| Crystal | Symmetry | Method | Remark | Energy of mixing from CaHgAs and MgHgAs in the C2/m structure [meV/atom] |
|---|---|---|---|---|
| Hg₂MgCaAs₂ | P1, #1 | PBEsol | doubtful: the cell and its end members may not have kept one structure | 47.62 |
| Hg₄MgCa₃As₄ | P1, #1 | PBEsol | doubtful: the cell and its end members may not have kept one structure | 24.91 |